Calculated properties

NbMo (C2/m); DFT-LDA; electronic density of states near the Fermi level (within about 0.2 eV): 0.651 states/eV per atom
Cd4SeSPo2 (No. 42); DFT-LDA (remark: doubtful: it includes the strain energy of another functional's geometry); energy relative to the ordered I-4 structure: 21.95 meV atom⁻¹
Ir3RuO8 (No. 71); DFT (PBEsol); electronic density of states near the Fermi level (within about 0.4 eV): 0.465 states/eV per atom
NbSBr2 (No. 5); PET-OMAD-S+D3(BJ) (machine-learned potential) (remark: doubtful: it relaxed to a cell whose proportions differ from the given one's by over 8%); volume per atom: 23.8 A^3/atom
V5Ge (P-62m), on the lattice of Ti5Ge; HSE06 hybrid DFT; electronic density of states near the Fermi level (within about 0.2 eV): 1.012 states/eV per atom
Ca2FeNi3P4 (P-4m2); r2SCAN meta-GGA (remark: not the ground state); calculated energy gap: 0.00 eV
SiH2Br2 (No. 15), at 6 GPa; PET-OMat-S+D3(BJ) (machine-learned potential); volume per atom: 15.9 A^3/atom
Sr4AuCu3 (Pmm2); DFT (PBEsol); electronic density of states near the Fermi level (within about 0.2 eV): 0.536 states/eV per atom